r²SCAN gives Pd5CdTe2 [I4/mmm] (no spin) a formation energy of -0.35 eV/atom.
optB86b-vdW predicts that monoclinic Br4 Li1 O2 Os2 [Cm, No. 8] has a formation energy of -0.60 eV/atom.
r2SCAN+rVV10 predicts that CaAg2Cl4 [Cmmm] has a volume of 23.8 Å³/atom.
r2SCAN+rVV10 predicts that trigonal strontium magnesium antimonide (SrMg2Sb2) [P-3m1, No. 164] has a net magnetic moment of 0.00 μB/atom.
r2SCAN+rVV10 gives orthorhombic Na-Cd-Bi compound NaCdBi [Pnma, No. 62] a net magnetic moment of 0.00 μB/atom.
r²SCAN predicts that palmierite-type Ba3Nb2O8 [R-3m, No. 166] has an electronic permittivity of 3.56, a lowest optical vibration at Γ of -47 cm⁻¹ and a highest vibration at Γ, with the longitudinal shift of 873 cm⁻¹.
r²SCAN gives tetragonal lithium cadmium tin antimonide (Li2Cd3SnSb4) [P4/mmm, No. 123] a net magnetic moment of 0.00 μB/atom.
r²SCAN gives tetragonal Ti-Ga compound Ti3Ga [I4/mmm, No. 139] a largest atomic moment of 0.79 μB, a magnetisation of 0.00 T, a size of the spin polarisation at Fermi level of 0.0 % and a lead of parallel spins over the best other order of -9.3 meV per magnetic atom.
r2SCAN+rVV10 predicts that rhombohedral potassium lithium iodide (K3LiI4) [R3m, No. 160] (remark: without LO-TO splitting) has a highest zone-center phonon frequency of 283 cm-1.
PBEsol, at 300 K with vibrations predicts that cubic Pm-Dy-Hg compound PmDyHg2 [Fm-3m, No. 225] has a volume at 300 K with vibrations by PBEsol of 25.63 Å³ per atom.
PBEsol, harmonic predicts that half-Heusler NbIrGe (element: Ge) has a lowest optical phonon at Γ (negative if imaginary) by PBEsol of 200 cm⁻¹, a highest phonon at Γ without the LO shift by PBEsol of 221 cm⁻¹, a lowest phonon among the waves that double the cell (negative if imaginary) by PBEsol of 98 cm⁻¹, a most imaginary phonon (negative, or 0 if there is none) by PBEsol of 0 cm⁻¹, a top of the phonon spectrum by PBEsol of 270 cm⁻¹ and a mean phonon frequency by PBEsol of 184 cm⁻¹.
HSE gives trigonal magnesium gallium selenide (Mg2Ga2Se5) [P-3m1, No. 164] a calculated band gap of 1.38 eV.
r²SCAN predicts that hexagonal nickel palladium germanide (NiPdGe) [P-62m, No. 189] has a density of 9.84 g/cm³, an energy above competing phases of 42 meV/atom, a cohesive energy of 4.61 eV/atom and a states at Fermi level of 0.26 per eV per atom. In experiments on NiPdGe (PbFCl type, P4/nmm), the density is 9.74 g/cm³ (X-ray density, X-ray diffraction).
r2SCAN+rVV10 predicts that monoclinic Bi2 Cl1 Se4 Y1 [C2/m, No. 12] has a volume of 27.2 Å³/atom.
HSE gives monoclinic potassium hydroxide [P21/c, No. 14] a calculated least direct gap of 5.62 eV.
r2SCAN+rVV10 predicts that SICl2 [C2/m] has a net magnetic moment of 0.00 μB/atom.